Crystal	Case	Functional	Remark	Result
Mg-doped polar orthorhombic ZrO2 (Pca2₁) with Mg on 3.12% of cation sites and charge-compensating vacancies on 1.56% of O sites	(001) film under +1% biaxial strain, one quasirandom Zr31MgO63 supercell, lowest of the unconstrained polarization-reversal paths found, 32 f.u. reversed	DFT-LDA	not checked against measurements; the path passes a structure below both polar states; its saddle is one of uniform reversal	energy barrier to polarisation reversal, ΔE_b 32.7 meV per formula unit
polar orthorhombic (Pca21) ZrO2 with Ge on 12.5% of the cation sites, with the dopants filling adjacent cation planes in turn, normal to the polar phase's a axis	stress-free, Zr28Ge4O64 cell, uniform polarization reversal through the tetragonal structure	DFT (PBEsol)	not checked against measurements	energy barrier to polarisation reversal, ΔE_b 40.9 meV per formula unit; total energy change on polarization reversal with the dopant configuration frozen 1.9 meV per formula unit; half of the polarisation reversal 2P_s along the c-axis 38.4 μC/cm2
polar Pca2₁ phase of Hf0.5Zr0.5O2 with 6.25 cat.% Ce	(111) film with ε_xx = ε_yy = 0% in the film plane, one Hf15Zr15Ce2O64 SQS supercell, all polar units switched together via the tetragonal phase	DFT-LDA	not checked against measurements	energy barrier to polarisation reversal, ΔE_b 45.0 meV per formula unit; total energy change on polarization reversal with the dopant configuration frozen 2.8 meV per formula unit; half of the polarisation reversal 2P_s along the c-axis 53.7 μC/cm2
Hf0.5Zr0.5O2 in the polar orthorhombic Pca2_1 structure with W replacing 6.25% of the cations and 3.12% of the cation sites left empty for charge compensation	zero stress, one Zr15Hf14W2O64 SQS supercell, coherent switching, oxygen moving across the cation planes, Pbcm pathway	r2SCAN meta-GGA	not checked against measurements	energy barrier to polarisation reversal, ΔE_b 155.3 meV per formula unit; total energy change on polarization reversal with the dopant configuration frozen 3.4 meV per formula unit; half of the polarisation reversal 2P_s along the c-axis 69.3 μC/cm2